{"compound": "Mg2Co3Si", "space_group": "P6_3/mmc, No. 194", "method": "DFT-r2SCAN", "mean atoms-in-molecules (AIM) basin volume for Mg [Å³]": 5.5, "mean atoms-in-molecules (AIM) basin volume for Co [Å³]": 16.8, "mean atoms-in-molecules (AIM) basin volume for Si [Å³]": 18.2}